Simulation summary

When an unsupported ultrathin film of rutile-phase GeO₂ (P42/mnm) consisting of 6 cation planes parallel to (101) (2×1 slab model with a 46 Å² cross section, 6 H₂O added to each of its two faces) is calculated with r2SCAN+rVV10 (remark: not checked against measurements), the average nearest-neighbour bond length in cation plane 1 counted inwards from the surface (mean of upper and lower faces) is 1.885 Å, the average nearest-neighbour bond length in cation plane 2 counted inwards from the surface (mean of upper and lower faces) is 1.888 Å and the average nearest-neighbour bond length in cation plane 3 counted inwards from the surface (mean of upper and lower faces) is 1.887 Å.
We ran r2SCAN+rVV10 on an unsupported (0001) nanosheet of 10 cation layers taken from the wurtzite polymorph of ZnO (P6_3mc) (2×2 in-plane cell, positive termination decorated with F⁻ and negative termination with H⁺, 2 of each per 36 Å²) (remark: not checked against measurements) and found that its layer-averaged bond length for cation layer 1 (layer 1 at the positive polar face) is 2.020 Å, its layer-averaged bond length for cation layer 2 (layer 1 at the positive polar face) is 1.975 Å, its layer-averaged bond length for cation layer 3 (layer 1 at the positive polar face) is 1.971 Å, its layer-averaged bond length for cation layer 4 (layer 1 at the positive polar face) is 1.971 Å, its layer-averaged bond length for cation layer 5 (layer 1 at the positive polar face) is 1.971 Å and its layer-averaged bond length for cation layer 6 (layer 1 at the positive polar face) is 1.970 Å.
We ran r2SCAN+rVV10 on a substrate-free Hf₀.₅Zr₀.₅O₂ film 6 cation layers thick, cut parallel to the (001) plane of the antipolar Pbca crystal (Miller indices referred to a 10.0 × 5.2 × 5.1 Å cell, alternating Hf and Zr planes, 2 HF adsorbed per 53 Å² cell on each surface) (remark: not checked against measurements) and found that its average nearest-neighbour bond length in cation plane 1 counted inwards from the surface (mean of upper and lower faces) is 2.076 Å, its average nearest-neighbour bond length in cation plane 2 counted inwards from the surface (mean of upper and lower faces) is 2.141 Å and its average nearest-neighbour bond length in cation plane 3 counted inwards from the surface (mean of upper and lower faces) is 2.141 Å.
When a free-standing (010) film of 7 cation layers cut from β (C2/m) Ga2O3 (indexed on a 12.2 × 3.0 × 5.8 Å cell, bare) is calculated with r2SCAN+rVV10 (remark: not checked against measurements), the average nearest-neighbour bond length in cation plane 1 counted inwards from the surface (mean of upper and lower faces) is 1.921 Å, the average nearest-neighbour bond length in cation plane 2 counted inwards from the surface (mean of upper and lower faces) is 1.897 Å, the average nearest-neighbour bond length in cation plane 3 counted inwards from the surface (mean of upper and lower faces) is 1.929 Å and the average nearest-neighbour bond length in cation plane 4 counted inwards from the surface (mean of upper and lower faces) is 1.930 Å.